Crystal	Space group	Case	Functional	Remark	Density of states within about 0.2 eV of the Fermi level [states/eV per atom]
Hf2Ti2N3	C2/m, monoclinic	-	r2SCAN meta-GGA	-	0.421
AgCu3Al2	P3m1, trigonal	(11-20) facet, film thickness 5.5 Å	HSE06 hybrid DFT	doubtful: the cells may differ in a second way, such as a distortion that only some of them made, so their differences needn't come from the stated change	0.273
V8Mo	I4/mmm, tetragonal	-	DFT-LDA	-	1.532
La2NiSn4	Amm2, orthorhombic	(110) facet, film thickness 8.0 Å	DFT (PBEsol)	-	0.745
HfTi2Te6	P-31m	sheet, 1 layer	HSE06+D3(BJ)	doubtful	0.310
HfZrAg2	P4mm	(110) surface, 9.7 Å film	WC	-	0.740
Ru3Co	P63/mmc	(0001) surface, 8.3 Å film	DFT (PBEsol)	-	1.148
Ir4Rh5	I4/mmm	(100) surface, 8.1 Å film	HSE06 hybrid DFT	-	0.836
In3AlN3P	P3m1, trigonal	-	DFT (PBEsol)	-	0.114
Ni3P	Cmcm	(001) surface, 6.6 Å film	DFT-LDA	-	0.731
Ti2Mo2Ru	I4/mmm, tetragonal	(110) facet, film thickness 4.4 Å	r2SCAN meta-GGA	-	1.143
AgInSn3	C2/m	(001) surface, 11.6 Å film	DFT-LDA	-	0.400